amorphous gallium-zinc oxide (1:5 Ga:Zn), Zn atom (bonded to 4 O; 3.85 Å from the defect) at an O vacancy holding one H (charge +1; as H on metal; the missing O was bonded to 4 Zn; nearest metals Zn at 1.7 Å, Zn at 2.1 Å, Zn at 2.7 Å, Zn at 2.7 Å and Ga at 3.2 Å) by r2SCAN meta-GGA (remark: such values missed their lab check; a learned potential made the glass; the sign means little, as η is near 1) -> ⁶⁷Zn NMR quadrupolar coupling parameter C_Q -13.5 MHz, asymmetry parameter η of the electric field gradient tensor 0.98
amorphous In-Ga-Zn oxide (In:Ga:Zn = 1:1:4), Zn atom (bonded to 4 O at 1.93 to 2.25 Å), defect-free, quenched sample 2 by LAK on r2SCAN geometries (remark: such values missed their lab check; a learned potential made the glass) -> ⁶⁷Zn NMR quadrupolar coupling parameter C_Q 28.1 MHz